Computed values

(001)-oriented AgFeO₂ surface (C2/c), film thickness 9.9 Å / DFT-PBEsol / density of states N(E) averaged over approximately EF ± 0.2 eV 0.387 states/eV per atom / spin polarization P close to the Fermi level -73.29 % / largest local spin magnetic moment μ_spin 2.449 μ_B